Calculated properties

| formula | case | method | remark | result |
|---|---|---|---|---|
| elementary step Ti(NH₂)Cl₂* → TiCl₂* + NH₂* on TiN(100) with mixed N/Ti termination | - | r2SCAN+rVV10//rev-vdW-DF2 | this method puts whole depositions too far uphill | reaction energy with each species adsorbed separately 1.07 eV |
| the reaction CCHCO* → CHC* + CO* on Ir(111) precovered with 4.8 CH3C per nm² | 1.03 nm² cell | r2SCAN+rVV10//rev-vdW-DF2 | not checked against measurements | reaction energy with each species adsorbed separately -0.17 eV |
| *CH₃NCH + *O → *CH₃NC + *OH on Mo(321) | - | r2SCAN+rVV10//rev-vdW-DF2 | not checked against measurements | reaction energy with each species adsorbed separately 0.39 eV |
| reaction SiN* → N* + Si* on Ru/Si-terminated CsCl-type RuSi(110) | - | RPBE//rev-vdW-DF2 | not checked against measurements | reaction energy with each species adsorbed separately 0.69 eV |
| amorphous Al₂O₃ surface with an OH density of 7.2 nm⁻² | reaction O-H* + MoCp2H2 → O-MoH(C5H5)2* + H2 (MoCp2H2 = bis(cyclopentadienyl)dihydridomolybdenum), simulation cell cross-section 1.11 nm² | ωB97M-V//r2SCAN+rVV10 | not checked against measurements; one patch of a glass that a learned potential made; the slab has a lower form | ΔE_r for non-interacting reactants going to non-interacting products 0.04 eV |
| bare Ru(0001) | etch step O3(g) → O (on 3 Ru) + O2 (on 3 Ru) (O3 breaking its O-O bond), 1.01 nm² cell | rev-vdW-DF2//r2SCAN+rVV10 | not checked against measurements | energy of the product relative to the separated reactants -6.57 eV |
| reaction Al(C2H5)(EtCp)* → Al(EtCp)* + C2H5* on Al-terminated RuAl(100) | - | rev-vdW-DF2 | this method puts whole depositions too far uphill | reaction energy with each species adsorbed separately 0.39 eV |
| bare Co(0001) | reaction [C5H7O2]* + MoO2Cl2 → Cl* + [C5H7O2]MoO2Cl* at a full inhibitor layer of acetylacetone (enol) (bound by Hacac → C5H7O2* + ½ H2; 2.7 per nm²), 1.47 nm² cell | r2SCAN+rVV10 | not checked against measurements | reaction energy from the separated reactants to the adsorbed products -0.53 eV |
| COOH* → CO₂* + H* on C49 TiSi₂(021) (Si-terminated, a < c < b setting) | - | r2SCAN+rVV10//rev-vdW-DF2 | not checked against measurements | reaction energy with each species adsorbed separately -0.11 eV |
| C₂H₄* dissociation to CH₂CH* + H* at the (111) surface of rhodium | - | rev-vdW-DF2 | not checked against measurements | reaction energy with each species adsorbed separately -0.07 eV |
| reaction SiH2Cl2* → SiHCl2* + H* on Si-terminated ZrSi2(021) (axes c < a < b) | - | rev-vdW-DF2 | not checked against measurements | reaction energy with each species adsorbed separately -1.22 eV |
| amorphous SiO₂ surface with an OH density of 4.1 nm⁻² | reaction [C5H15N2Si]* + Ru(tmm)(CO)3 → [C5H15N2Si]Ru(tmm)(CO)2* + CO (Ru(tmm)(CO)3 = tricarbonyl(trimethylenemethane)ruthenium) at a full inhibitor layer of tris(dimethylamino)(methyl)silane (bound by SiMe(NMe2)3 + H* → SiC5H15N2* + C2H7N; 1.4 per nm²), simulation cell cross-section 1.45 nm² | r2SCAN+rVV10 | not checked against measurements; one patch of a glass that a learned potential made; the slab has a lower form | reaction energy from the separated reactants to the adsorbed products 0.59 eV; ΔE_r for non-interacting reactants going to non-interacting products 0.80 eV |